Calculated properties

With rev-vdW-DF2, we obtain for the reaction N2O* → NO* + N* on Ru(0001) precovered with 1.3 hfac per nm² (1.59 nm² cell, hfac: hexafluoroacetylacetonate) (remark: this method missed its lab check on clean surfaces' barriers; the clean surface's cell may differ in width) a ΔΔE_TS (covered − clean, each vs. gas phase) of 0.05 eV. Calculations on the reaction Rh(EtCp)(CO)2* → Rh(cyclo[C(CHCH3)CHCHCHCH])(CO)2* + H* on Rh(111) precovered with 1.3 (EtCp) per nm² (1.57 nm² of surface per periodic cell) with rev-vdW-DF2 (remark: this method missed its lab check on clean surfaces' barriers; the clean surface's value is doubtful) yield a ΔΔE_TS (covered − clean, each vs. gas phase) of -0.02 eV. With r2SCAN+rVV10//rev-vdW-DF2, we obtain for bond cleavage in HCOOH* yielding COOH* and H* on the (111) facet of Ir after preadsorption of 1.2 C5H4Et per nm² (1.61 nm² of surface per periodic cell) (remark: the same calculation in rev-vdW-DF2 missed its lab check on clean surfaces' barriers; the clean surface's cell may differ in width) a ΔΔE_TS (covered − clean, each vs. gas phase) of 0.04 eV. With optB88-vdW//rev-vdW-DF2, we obtain for HI(a) → H(a) + I(a) on the Mo(110) surface predosed with bromine to a coverage of 6.2 atoms/nm² (1.12 nm² of surface per periodic cell) (remark: the same calculation in rev-vdW-DF2 missed its lab check on clean surfaces' barriers; the saddle is mainly another motion than the bond's breaking; the clean surface's value is doubtful) a ΔΔE_TS (covered − clean, each vs. gas phase) of 0.33 eV.